DFT results

Calculations on SrAuSb (space group F4̄3m) with r2SCAN+rVV10 yield a crystal density of 7.96 g cm⁻³, an E_hull (compound itself excluded from the hull) of 149 meV/atom, an E_coh of 3.70 eV atom⁻¹ and a DOS(EF) of 0.01 per eV per atom.
Calculations on KGaTe2 (space group I4/mcm) with r²SCAN yield a modulus of elasticity in shear of 13 GPa and a Young's modulus of 33 GPa.
Calculations on Co2VO5 (space group C2/c) with r2SCAN+U yield a crystal density of 4.46 g cm⁻³ and an E_hull (compound itself excluded from the hull) of 91 meV/atom.
With r2SCAN+rVV10, we obtain for Si₂O₃NH (space group P3₁) a calculated energy gap of 5.49 eV.
With HSE, we obtain for MnGe₂O₄(AsO₄) (space group P1) (remark: the magnetic order is undecided) a largest local moment of 3.14 Bohr magnetons, a volume magnetization μ0M of 0.00 T and an E(lowest non-FM order) − E(FM) of -1 meV per magnetic atom.
Calculations on Ba7Ru3Nb4O21 (space group R3) with r²SCAN yield a formation energy per atom of -2.76 eV atom⁻¹.
With r²SCAN, we obtain for MnCuP (space group P6̄2m) a volume of 13.5 Å3/atom.
With r²SCAN, we obtain for CuAuGa₂Al₂ (space group P4mm) a volume of 17.0 Å3/atom.
Calculations on LaNbS₄ (space group P2/c) with r2SCAN+rVV10 yield a volume of 23.4 Å3/atom.
Calculations on YNiBO4 (space group Pnma) with r2SCAN+U yield a crystal density of 4.99 g cm⁻³ and an E_hull (compound itself excluded from the hull) of 54 meV/atom.
Calculations on Mn₇Si₂O₁₈ (space group P4₂/mnm) with r2SCAN+U yield a net spin moment of 0.00 Bohr magnetons per atom.
Calculations on Rh(BF₄)F₂ (space group I4/mcm) with r²SCAN yield a formation energy per atom of -2.17 eV atom⁻¹.
With r2SCAN+rVV10, we obtain for Cd3SnP2S2 (space group P-4m2) a crystal density of 4.81 g cm⁻³, an E_hull (compound itself excluded from the hull) of 5 meV/atom and an E_coh of 3.06 eV atom⁻¹.
With r2SCAN+U, we obtain for Mn₂IrO₆ (space group P4̄2₁m) (remark: the magnetic order is undecided) a largest local moment of 2.58 Bohr magnetons, a volume magnetization μ0M of 0.01 T, a magnitude of the spin polarisation P at the Fermi energy of 1 % and an E(lowest non-FM order) − E(FM) of -14 meV per magnetic atom.
Calculations on Bi₂TeO₆ (space group Cmce) with G0W0 with spin-orbit coupling yield a calculated energy gap of 3.24 eV.
Calculations on Ag₄PtSe₃ (space group P1̄) with r2SCAN+rVV10 yield a formation energy per atom of -0.17 eV atom⁻¹.